Simulation summary

| formula | case | functional | remark | result |
|---|---|---|---|---|
| unsupported 8-cation-layer (101) slab cleaved from ferroelectric o-HfO2 (Pca21) | polar axis along c, 2 O per surface replaced by 2 F each, per 36 Å² cell | one-shot HSE06 on r2SCAN+rVV10 orbitals and geometries | not checked against measurements; includes the effect of the field from its faces' net charge; it may have no barrier to the lower form; only metastable | surface excess energy per unit area, averaged over the top and bottom surfaces and referenced to the crystal and free HF and H2O at 0 K -0.292 J/m²; formation energy relative to bulk monoclinic P21/c and gas-phase HF and H2O at 0 K -11.0 meV per cation; reaction energy relative to the bare film per O replaced by 2 F, consuming HF and releasing H2O (negative if favorable) -2.525 eV |
| unsupported 8-cation-layer (011) slab cleaved from ferroelectric o-ZrO2 (Pca21) | c as the polar axis, uptake of 3 NH3 per surface in a 38 Å² cell | one-shot HSE06 on r2SCAN+rVV10 orbitals and geometries | not checked against measurements; includes the effect of the field from its faces' net charge; it may have no barrier to the lower form; only metastable | slab energy in excess of the bulk crystal and free NH3 at 0 K, divided by the total area of both surfaces 0.545 J/m²; energy above the monoclinic bulk (space group P21/c), with NH3 referenced to the free molecule at 0 K 223.3 meV per cation |
| unsupported 5-cation-layer (111) slab cleaved from ferroelectric o-Hf0.5Zr0.5O2 (Pca21) | spontaneous polarization along c, Hf and Zr on alternating atomic planes, 2 F⁻ per 45 Å² added at the positive surface with an equal number of O exchanged for F at the negative one | r2SCAN+rVV10 | not checked against measurements; includes the effect of the field from its faces' net charge; it may have no barrier to the lower form; only metastable | surface excess energy per unit area, averaged over the top and bottom surfaces and referenced to the crystal and free HF and H2O at 0 K 0.666 J/m²; formation energy relative to bulk monoclinic P21/c and gas-phase HF and H2O at 0 K 227.5 meV per cation; energy change relative to the clean slab per surface charge pair added, with HF uptake and H2O release (negative if favourable) -2.822 eV; energy relative to the most stable structure found for this film 26 meV per cation |